Simulation summary

Compound; Space group; Case; measured; Functional; Remark; Result
KCuMn2O6; P-31m; neutral O vacancy, O-rich; -; r2SCAN+U; -; E_form 2.67 eV
V₂TiC; No. 139; -; -; r2SCAN+rVV10; -; magnetization M 0.09 μB per atom
yttrium-decorated Σ5(310) boundary of aluminum; -; -; -; GGA-PBE; -; "excess energy per unit grain boundary area -0.417 J/m2; work of separation W_sep 2.06 J/m2; grain boundary segregation energy -1.41 eV per solute; segregation energy E_seg of the most weakly bound solute atom -1.41 eV"
Be-doped (10^15.4 cm⁻³) GaAs alloyed with 10% GaP and grown at 800 °C with an anion share of 0.55; -; -; -; our DFT code (r2SCAN); an upper limit; log10 of the compensating charge density in e/cm³ 12
TiC/13 ML AlN/GaN at −2.4% strain with In in channel monolayer 2; -; -; -; our DFT code (LDA); planes in order from the GaN; "areal carrier density 17.4 10¹²/cm²; average Φ_B 2.49 eV; minimum nitride-plane buckling 0.58 Å; electron gas depth 3.49 Å; subband splitting ΔE 1.09 eV"
BiRuNb; No. 99; -; -; r2SCAN+rVV10; -; formation enthalpy -0.10 eV atom⁻¹
B3 BeTe; -; -; smallest direct gap 4.1 eV (zinc blende, 300 K, optical reflection); HSE; -; calculated minimum direct energy gap 4.48 eV
4H-SiC sample with 10^18.05 gallium impurity atoms per cubic centimeter, grown at an anion share of 1 and a temperature of 1400 °C; -; -; -; VASP (PBEsol with hybrid band edges); in holes, at the solubility limit; log10 of the doping limit in cm⁻³ 14.92